Calculated properties

Crystal & Symmetry & Theory & Theoretical smallest direct gap [eV] \\
\hline
ordered Ge0.75Si0.25C & P-6m2, #187 & SCAN & 1.640 \\